Calculated properties

With ωB97X-D3(BJ), we obtain for the protolytic elimination of HF from Pt(NH2)2F4 + NH3 to form Pt(NH2)3F3 in the gas phase (remark: spin-contaminated; a species has a lower, rearranged form) a length of the reacting Pt–F bond in the first reactant of 1.93 Å, a first-reactant Mayer bond order for the Pt–F bond that undergoes reaction of 0.70 and a Pt Hirshfeld charge (first reactant) of 0.76 e.